Simulation summary

Compound & System & Method & Remark & Result \\
\hline
F-terminated Si(100)-(2×1) (one F per dimer atom) & etch step Cl2(g) → Cl (on a further Si) + Cl (on a further Si), with the surface's Si-Si parted (the first reaction of Cl2 near the Si-Si back bond of (*Si)SiF3; once the site has reacted with 2 F2), 1.18 nm² slab model & rev-vdW-DF2//r2SCAN+rVV10 & r2SCAN+rVV10 missed its lab check on barriers; a lower path may exist; another bond may react more easily & activation energy from the adsorbed state 0.40 eV; E$_{TS}$ (relative to separated reactants) 0.18 eV; activation energy of the reverse reaction 3.59 eV; overall E$_{a}$ (max. rise from any state to a later state) 0.40 eV \\
amorphous SiO2 with 4.1 OH per nm² & reaction Ru(PhEt)(Et-chd) → Ru(PhEt)* + Et-chd (Ru(PhEt)(Et-chd) = (1-ethyl-1,4-cyclohexadiene)(ethylbenzene)ruthenium) at a full inhibitor layer of (dimethylamino)trimethylsilane (bound by SiMe3(NMe2) + H* → SiC3H9* + C2H7N; 2.8 per nm²), 1.45 nm² cell & ωB97M-V//r2SCAN+rVV10 & not checked against measurements; a higher saddle may lie on the way; crowded by its periodic images; from a constrained structure, not a true saddle; one patch of a glass that a learned potential made; the constraint may raise the top; the slab has a lower form; the top is only rough & activation barrier from the adsorbed state 3.79 eV \\